Computed values

* W2NiC3 (R3m, No. 160): DFT (r2SCAN) cell volume per atom 9.7 Å³ per atom
* Nb9AuIn (I4mm): DFT (r2SCAN) cell volume per atom 18.3 Å³ per atom
* Rh3InSn (R-3m, No. 166): DFT (r2SCAN) cell volume per atom 17.8 Å³ per atom
* Na3CuTa4O12 (R3, No. 146): DFT (r2SCAN) cell volume per atom 11.6 Å³ per atom